First-principles data

We ran PET-OMAD-S (machine-learned potential) on CuAlAsBr (space group I212121) (-1.6% biaxial strain in the (001) plane) and found that its volume is 22.8 Å³ per atom. When MgLa2O4 (space group I4/mmm) (-0.8% biaxial strain in the (001) plane) is calculated with LAK, the electron effective mass is 0.56 electron masses. When Cd2Cs2I3Br3 (space group R-3m, #166) is calculated with GGA-PBEsol, the bulk modulus is 26 GPa. We ran PW91 on SnSi4 (space group C2/m, #12) (using the GeSi4 cell parameters) and found that its density of states within about 0.2 eV of the Fermi level is 0.091 states/eV per atom.